When Mn substituting for Ru at the Σ5 (310)[001] symmetric tilt grain boundary in RuAl with the CsCl structure (one solute atom per 0.84 nm²) is calculated with RPBE (remark: not checked against measurements), the segregation energy from a substitutional site in bulk RuAl (negative if bound) (most stable site) is -0.34 eV.
We ran r2SCAN on substitutional P on Ru sites at the RuAl(110)/TiN(111) interface (Ti-terminated TiN) (one solute atom per 1.64 nm², matched at 13:21 surface cells, rotated by 11.3°, TiN strained by 1.7% and -1.2%) (remark: not checked against measurements; an idealized interface, with no sites tried inside the TiN; a lower, rearranged form isn't counted) and found that its segregation energy from a substitutional site in bulk RuAl (negative if bound) (most stable site) is -0.74 eV.
We ran r2SCAN on Co substituting for Ru at the metastable form of the coincidence interface of RuAl(110) with O-terminated α-quartz SiO2(0001) (substituting on the most compressed Ru site, one solute atom per 1.26 nm², matched at 10:6 surface cells, rotated by 0°, SiO2 strained by 1.1% and -1%) (remark: not checked against measurements; an idealized interface, with no sites tried inside the SiO2; the partner has distorted; the clean interface may be only metastable; the host has moments that may be an artifact; the interface was relaxed in a higher electronic state) and found that its segregation energy from a substitutional site in bulk RuAl (negative if bound) is 0.11 eV.
We ran r2SCAN on substitutional Cl on Al sites at the RuAl(110)/3C-SiC(111) interface (Si-terminated SiC) (one solute atom per 1.64 nm², matched at 13:20 surface cells, rotated by 16.1°, SiC strained by 0.8% and -1.3%) (remark: not checked against measurements; an idealized interface, with no sites tried inside the SiC; the host has moments that may be an artifact) and found that its segregation energy from a substitutional site in bulk RuAl (negative if bound) (most stable site) is -2.51 eV.